Computed values

Crystal  Symmetry  Method  Result  expt.
InGe3N3  P21/c  r²SCAN  density 5.34 g/cm^3; energy relative to competing phases 171 meV atom⁻¹; cohesive energy 4.01 eV/atom  -
hexagonal indium(II) sulfide  P6_3/mmc, hexagonal  r2SCAN+rVV10  heat of formation -0.69 eV/atom  InS (Pnnm): formation enthalpy -140.6 kJ/mol, or -0.7286 eV/atom (298 K)
Ga2TiO2  Pmma  r²SCAN  volume 14.4 Å³/atom  -
tetragonal BeYBO4  I-4, tetragonal  DD-RSH-CAM with spin-orbit coupling  theoretical lowest direct band-to-band transition energy minus band gap in DD-RSH-CAM 0.06 eV  -